According to PBEsol, the (100) facet of Sc2Se2Te in I-4m2, tetragonal (8.2 Å thick film) has a ⟨d_NN⟩ of 2.601 Å, a geometric slab thickness excluding atomic radii of 6.904 Å and a shortest interatomic distance of 2.429 Å.
At the PBEsol level, the (001) facet of ordered Ge0.5Si0.5O2 in P21, monoclinic (7.0 Å thick film) shows a ⟨d_NN⟩ of 1.643 Å, a geometric slab thickness excluding atomic radii of 6.514 Å and a shortest interatomic distance of 1.632 Å.